compound  symmetry  case  theory  remark  result  experiment
Fe₃Si₂Ti  P-3m1, #164  -  r2SCAN  -  crystallographic density D_x 6.895 g/cm3; average nearest-neighbor distance 2.404 Å; cell parameter a 3.941 Å; length of lattice vector c 4.863 Å; average distance d_avg from Si to the 8 nearest atoms 2.413 Å; average distance d_avg from Ti to the 8 nearest atoms 2.433 Å  -
GeOV₂  R3m, #160  -  r2SCAN  -  crystallographic density D_x 6.979 g/cm3; average nearest-neighbor distance 2.237 Å; cell parameter a 2.719 Å; length of lattice vector c 21.23 Å; avg. NN distance at the V site (3 neighbors) 2.099 Å  -
AlCuGaRu  F-43m, #216  -  r2SCAN  -  crystallographic density D_x 8.219 g/cm3; average nearest-neighbor distance 2.579 Å; cell parameter a 5.955 Å; avg. NN distance at the Cu site (8 neighbors) 2.579 Å  -
GeS₄Se₂V₂  P-3m1, #164  -  rVV10  -  crystallographic density D_x 4.293 g/cm3; average nearest-neighbor distance 2.435 Å; cell parameter a 3.411 Å; length of lattice vector c 17.69 Å; avg. NN distance at the Ge site (6 neighbors) 2.433 Å  -
BaGa2Se4  Cccm  -  HSE06  -  crystallographic density D_x 4.755 g/cm3; average nearest-neighbor distance 2.553 Å; cell parameter a 6.312 Å; unit-cell edge length b 11.42 Å; length of lattice vector c 11.48 Å; average distance d_avg from Se to the 2 nearest atoms 2.426 Å  density 4.78 g/cm³ (SrAl2Se4 type, directly measured density)
Ca₃N₃Ta  Cmcm, #63  -  r2SCAN  -  crystallographic density D_x 4.772 g/cm3; average nearest-neighbor distance 2.158 Å; cell parameter a 8.744 Å; unit-cell edge length b 10.64 Å; length of lattice vector c 5.137 Å; avg. NN distance at the Ta site (3 neighbors) 1.941 Å  -
fluorite-type In₂Pt  -  +0.75% uniaxial strain along [110]  r2SCAN  -  crystallographic density D_x 10.71 g/cm3; average nearest-neighbor distance 2.771 Å; shortest bond length from In to its first coordination sphere 2.771 Å; maximum distance from In to its first-shell neighbors 2.780 Å; mean strain normal to the load axis -0.267 %  unstrained In2Pt (damiaoite, Fm-3m): density 10.94 g/cm³ (given as specific gravity)
Al₃In₂RhY₃  P-62m, #189  -  r2SCAN  -  crystallographic density D_x 5.754 g/cm3; average nearest-neighbor distance 2.800 Å; cell parameter a 7.172 Å; length of lattice vector c 4.406 Å; avg. NN distance at the Rh site (9 neighbors) 2.763 Å  -
GeLi₂Se₄Zn  I-42m, #121  -  r2SCAN  -  crystallographic density D_x 4.220 g/cm3; average nearest-neighbor distance 2.420 Å; cell parameter a 5.561 Å; avg. NN distance at the Li site (4 neighbors) 2.506 Å  GeLi2Se4Zn (monoclinic, Pc): density 4.193 g/cm³ (calculated from X-ray cell)
La₂P  I4₁/amd, #141  -  r2SCAN  -  crystallographic density D_x 4.992 g/cm3; average nearest-neighbor distance 2.918 Å; cell parameter a 5.897 Å; length of lattice vector c 11.82 Å; avg. NN distance at the La site (3 neighbors) 2.938 Å  -
AgCoNb  P6₃/mmc, #194  -  r2SCAN  -  crystallographic density D_x 9.425 g/cm3; average nearest-neighbor distance 2.603 Å; cell parameter a 4.426 Å; length of lattice vector c 5.394 Å; avg. NN distance at the Co site (11 neighbors) 2.763 Å  -
Ba₂Pt₃  P-3m1, #164  -  r2SCAN  -  crystallographic density D_x 8.270 g/cm3; average nearest-neighbor distance 2.765 Å; cell parameter a 4.602 Å; length of lattice vector c 9.413 Å; average distance d_avg from Pt to the 6 nearest atoms 2.714 Å  -
AlCu₄Pt  F-43m, #216  -  r2SCAN  -  crystallographic density D_x 10.46 g/cm3; average nearest-neighbor distance 2.508 Å; cell parameter a 6.711 Å; avg. NN distance at the Al site (16 neighbors) 2.813 Å  -
AsK₃O₉Ta₂  P-3m1, #164  -  r2SCAN  -  crystallographic density D_x 6.553 g/cm3; average nearest-neighbor distance 2.078 Å; cell parameter a 5.504 Å; length of lattice vector c 6.744 Å; avg. NN distance at the As site (6 neighbors) 1.858 Å  -
CoGeMnZr  F-43m, #216  -  r2SCAN  -  crystallographic density D_x 8.533 g/cm3; average nearest-neighbor distance 2.599 Å; cell parameter a 6.002 Å; avg. NN distance at the Zr site (8 neighbors) 2.599 Å  -
L12 Pd₃Ti  -  +2% biaxial strain in the (001) plane  r2SCAN  -  crystallographic density D_x 10.16 g/cm3; average nearest-neighbor distance 2.750 Å; shortest bond length from Ti to its first coordination sphere 2.750 Å; maximum distance from Ti to its first-shell neighbors 2.808 Å; strain along the (001) plane normal -2.205 %  -
BaCaO₆Zr₂  Imm2, #44  -  r2SCAN  -  crystallographic density D_x 5.415 g/cm3; average nearest-neighbor distance 2.175 Å; cell parameter a 5.873 Å; unit-cell edge length b 8.176 Å; length of lattice vector c 5.823 Å; avg. NN distance at the Ca site (5 neighbors) 2.462 Å  -
HgPb₅Se₆  C2/m, #12  -  HSE06  -  crystallographic density D_x 8.315 g/cm3; average nearest-neighbor distance 2.954 Å; cell parameter a 7.496 Å; unit-cell edge length b 12.87 Å; length of lattice vector c 7.533 Å; conventional unit-cell parameter β 109.9 deg  -
MgCd3Pd6Si2  R3m  -  r2SCAN  -  crystallographic density D_x 8.959 g/cm3; average nearest-neighbor distance 2.566 Å; cell parameter a 5.492 Å; length of lattice vector c 22.48 Å; average distance d_avg from Mg to the 16 nearest atoms 3.080 Å; average distance d_avg from Cd to the 16 nearest atoms 3.085 Å  -
Ti2RhAl3  P3m1  -  r2SCAN  -  crystallographic density D_x 4.882 g/cm3; average nearest-neighbor distance 2.677 Å; cell parameter a 2.898 Å; length of lattice vector c 13.08 Å; avg. NN distance at the Rh site (12 neighbors) 2.725 Å  -
AsB₄P₂Sb  P-4m2, #115  -  r2SCAN  -  crystallographic density D_x 4.601 g/cm3; average nearest-neighbor distance 2.036 Å; cell parameter a 3.368 Å; length of lattice vector c 9.602 Å; avg. NN distance at the B site (4 neighbors) 2.071 Å  -
As₂K₃MgRb  R3m, #160  -  r2SCAN  -  crystallographic density D_x 2.230 g/cm3; average nearest-neighbor distance 2.997 Å; cell parameter a 5.936 Å; length of lattice vector c 27.60 Å; avg. NN distance at the Mg site (2 neighbors) 2.458 Å  -
Cs₃H₄KO₄  P1, #1  -  PBEsol  -  crystallographic density D_x 4.195 g/cm3; average nearest-neighbor distance 1.593 Å; cell parameter a 5.828 Å; unit-cell edge length b 6.078 Å; length of lattice vector c 6.090 Å; average distance d_avg from Cs to the 11 nearest atoms 3.058 Å  -
CuLaSe₃Sr  P2₁/m, #11  -  r2SCAN  -  crystallographic density D_x 5.277 g/cm3; average nearest-neighbor distance 2.763 Å; cell parameter a 8.881 Å; unit-cell edge length b 4.180 Å; length of lattice vector c 9.102 Å; conventional unit-cell parameter β 101.1 deg  -
Ge₃La₄Ru₄Si  I4mm, #107  -  r2SCAN  -  crystallographic density D_x 7.565 g/cm3; average nearest-neighbor distance 2.665 Å; cell parameter a 6.103 Å; length of lattice vector c 14.21 Å; average distance d_avg from Ge to the 4 nearest atoms 2.518 Å; average distance d_avg from Si to the 4 nearest atoms 2.423 Å  -
La2Rh3Ge  R-3m  -  r2SCAN  -  crystallographic density D_x 9.618 g/cm3; average nearest-neighbor distance 2.710 Å; cell parameter a 5.726 Å; avg. NN distance at the La site (16 neighbors) 3.239 Å  -
As₃CuPb₂  Cc, #9  -  r2SCAN  -  crystallographic density D_x 7.082 g/cm3; average nearest-neighbor distance 2.496 Å; cell parameter a 7.418 Å; unit-cell edge length b 12.78 Å; length of lattice vector c 7.402 Å; conventional unit-cell parameter β 110.0 deg  -
Au₄Mn  C2/m, #12  -  PBEsol  not the ground state  crystallographic density D_x 17.01 g/cm3; average nearest-neighbor distance 2.812 Å; cell parameter a 9.124 Å; unit-cell edge length b 3.942 Å; length of lattice vector c 6.460 Å; conventional unit-cell parameter β 134.9 deg  Au4Mn (ordered tetragonal, I4/m): density 16.7 g/cm³
Cu₂LaLuO₂S₂  P4mm, #99  -  HSE06  -  crystallographic density D_x 7.008 g/cm3; average nearest-neighbor distance 2.316 Å; cell parameter a 3.880 Å; length of lattice vector c 8.455 Å; avg. NN distance at the S site (4 neighbors) 2.414 Å  -
HfO₄Si  P-42₁m, #113  -  r2SCAN  -  crystallographic density D_x 7.446 g/cm3; average nearest-neighbor distance 1.831 Å; cell parameter a 4.495 Å; length of lattice vector c 5.972 Å; avg. NN distance at the Hf site (6 neighbors) 2.064 Å  HfO4Si (tetragonal, I41/amd): density 7 g/cm³ (298 K)
TiNiCuAl  F-43m  -0.5% biaxial strain in the (001) plane  r2SCAN  -  crystallographic density D_x 6.368 g/cm3; average nearest-neighbor distance 2.556 Å; shortest bond length from Cu to its first coordination sphere 2.556 Å; maximum distance from Cu to its first-shell neighbors 2.556 Å; strain along the (001) plane normal 0.663 %  -
F₂HLa  R3m, #160  -  HSE06+D3  -  crystallographic density D_x 5.677 g/cm3; average nearest-neighbor distance 2.367 Å; cell parameter a 3.923 Å; length of lattice vector c 11.71 Å; avg. NN distance at the F site (6 neighbors) 2.548 Å  -